Calculated properties

TS of the oxidative addition MoBr4(g) + H2O(g) → MoH(OH)Br4(g), triplet pathway by ωB97X-D3(BJ) => length of the O-H bond being cleaved 1.98 angstrom, Mayer bond order of the breaking O–H bond 0.07, forming Mo–O bond length 2.07 angstrom, Mayer bond order of the forming Mo-O bond 0.64, forming Mo–H bond length 1.66 angstrom, Mayer bond order of the forming Mo-H bond 0.79
transition state of the gas-phase oxidative addition Rh(MeCp) + CH3OH → RhH(CH3O)(MeCp), on the singlet potential energy surface by ωB97X-D3(BJ) => length of the O-H bond being cleaved 1.30 angstrom, Mayer bond order of the breaking O–H bond 0.41, forming Rh–O bond length 2.10 angstrom, Mayer bond order of the forming Rh-O bond 0.38, forming Rh–H bond length 1.63 angstrom, Mayer bond order of the forming Rh-H bond 0.56